[r2SCAN-D4//ωB97X-D3(BJ)] gas-phase oxidative insertion of Ru(tmm)(CO)2 into NH3 to form RuH(NH2)(tmm)(CO)2, tmm: trimethylenemethane (remark: the same calculation in ωB97M-V missed its lab check on transition metals' reaction enthalpies; a species has a lower, rearranged form): H(products) − H(reactants) at 298 K = 70.6 kJ/mol
[RPBE] RuO2(110)-supported Ti_2 cluster (bare support), lowest-energy structure found, surface reactions included (remark: the same calculation in r2SCAN+rVV10 missed its lab check; it reacts with the surface, and a lower structure may well be missing; the slab's magnetism may be an artefact): Eb/n relative to isolated adatoms (positive = attractive) = 0.61 eV, E_f/atom, referenced to the bulk metal = -3.38 eV, average binding energy per atom of the supported cluster, free-atom reference (positive = bound) = 8.19 eV